Simulation summary

When the decomposition of adsorbed Ni(acac)2 to adsorbed Ni(acac) and adsorbed acetylacetonate on Ni(111) (acac: acetylacetonate) is calculated with optB88-vdW//rev-vdW-DF2 (remark: this method puts whole depositions too far uphill), the reaction energy (each species adsorbed separately) is 0.26 eV.

We ran rev-vdW-DF2 on cleavage of hydrogen from surface-bound SiH2Cl, with SiHCl and H both staying adsorbed, on tetragonal WSi2(112) terminated by silicon (remark: not checked against measurements) and found that its reaction energy (each species adsorbed separately) is -0.41 eV.

When the etch step *RhF + *F → RhF2(g) (the Rh is an adatom, and takes F from the terrace) on Rh(111) + 4.0 F nm⁻² (terrace) (surface area of 0.99 nm² per cell) is calculated with rev-vdW-DF2//r²SCAN+rVV10 (remark: not checked against measurements; its electronic state is in doubt; r2SCAN+rVV10's magnetism here may be an artefact; the open-shell product is less sure), the reaction energy (to the separated products) is 2.89 eV, the desorption energy of the gaseous product is 3.20 eV and the desorption energy of the gaseous product (from its lowest adsorbed form found) is 3.32 eV.

When Mo(CO)4* → Mo(CO)3* + CO* on Mo(111) is calculated with optB88-vdW//rev-vdW-DF2 (remark: this method puts whole depositions too far uphill), the reaction energy (each species adsorbed separately) is -0.22 eV.

We ran r²SCAN+rVV10//rev-vdW-DF2 on the reaction Mo(OH)* → MoO* + H* on Si-terminated tetragonal MoSi2(112) (remark: this method puts whole depositions too far uphill) and found that its reaction energy (each species adsorbed separately) is -0.40 eV.

When the reaction H* + H* → H2(g) (recombinative desorption) at the two atoms of one dimer (Si-H and Si-H) on otherwise clean Si(001)-2×1, with one Ge atom just under the site (2.36 nm² cell) is calculated with r²SCAN+rVV10 (remark: not checked against measurements), the reaction energy (to the separated products) is 2.08 eV, the reaction energy (to the adsorbed products, before desorption) is 2.02 eV and the desorption energy of the gaseous product is 0.06 eV.

When the reaction CH3CH(CH3)NC(CH3)N* → CH3C(CH3)NC(CH3)N* + H* on Cu(111) is calculated with optB88-vdW//rev-vdW-DF2 (remark: not checked against measurements), the reaction energy (each species adsorbed separately) is 0.46 eV.

When the dissociation of Ru(hfac)(CO)2* into Ru(CO)2* and hfac* on Ru(0001) (hfac: hexafluoroacetylacetonate) is calculated with RPBE//rev-vdW-DF2 (remark: this method puts whole depositions too far uphill), the reaction energy (each species adsorbed separately) is 0.12 eV.

When the reaction hexyne → C6H9* + H* (by C-H scission; hexyne = 3-hexyne) on clean (001) surface of C54-type TiSi2 (A = 1.57 nm² per cell) is calculated with RPBE//r²SCAN+rVV10 (remark: not checked against measurements; the slab has a lower form), the reaction energy (from the separated reactants to the adsorbed products) is -0.83 eV.

When the reaction CH2C(C)CH2* → CH2CC* + CH2* on Al-terminated RuAl(100) is calculated with rev-vdW-DF2 (remark: not checked against measurements), the reaction energy (each species adsorbed separately) is 1.13 eV.

When the reaction HfCl4 → HfCl3* + Cl* at a full inhibitor layer of butanethiol (bound by BuSH → C4H9S* + H*; 0.7 per nm²) on dried non-crystalline SiO2 featuring exposed, strained Si sites and free OH groups at an areal density of 1.4 nm⁻² (A = 1.45 nm² per cell) is calculated with rev-vdW-DF2//r²SCAN+rVV10 (remark: not checked against measurements; one patch of a glass that a learned potential made; the slab has a lower form), the reaction energy (from the separated reactants to the adsorbed products) is -0.93 eV.

We ran RPBE//rev-vdW-DF2 on the formation of surface-bound Al(CH3CH(CH2)CH3)Cl and CH3CH(CH2)CH3 species from adsorbed Al(CH3CH(CH2)CH3)2Cl on the (110) face of RhAl terminated by aluminum and rhodium (remark: this method puts whole depositions too far uphill; an adsorbate has partly split) and found that its reaction energy (each species adsorbed separately) is -0.39 eV.